First-principles data

## lithium calcium silicide Li₂CaSi (F4̄3m)
PBEsol results
remark: doubtful: the gap is so narrow that the bands may be inverted
mean electron effective mass: 0.37 m_e